MGGAC predicts that triclinic In4Hf2PbO12 in P1, no. 1 has an electron effective mass m* of 0.33 m₀.

SCAN predicts that trigonal Hf3Pt2NiSi3 in P3m1, no. 156 has an electron effective mass m* of 1.05 m₀.

hybrid DFT (HSE06) predicts that orthorhombic LiCuZnHfS4 in P222, no. 16 has an electron effective mass m* of 0.50 m₀.

DFT-PBEsol gives rhombohedral BaSrSn2Cl12 in R-3m, no. 166 an electron effective mass m* of 0.40 m₀.